First-principles data

Q: What does PBEsol on r2SCAN geometries give for vacancy-assisted Ru migration in hexagonal Ti (space group P63/mmc) (on Ti's site, paired with a vacancy of Ti) (remark: not checked against measurements; a lower path may be missing)?
A: The migration energy in the (001) plane is 0.70 eV and the peak energy of the highest impurity–vacancy exchange step, measured from the most strongly bound impurity–vacancy pair is 0.70 eV.

Q: What does HSE06 give for an O atom (bonded to 1 C at 1.24 Å and 1 In at 2.28 Å with an angle of 128°; bonded to the added C; 1.5 Å into the amorphous InGaZn4O7 from the interface) at C on O's site with added H (charge +7; 2.8 Å into the amorphous InGaZn4O7 from the interface) in a stack of a-Al2O3 on a-InGaZn4O7 (remark: one small model of the interface; includes a wider rearrangement of the stack; an unsure alignment; atoms move off their sites)?
A: The IAO partial charge on O in the ground state is -0.52 e.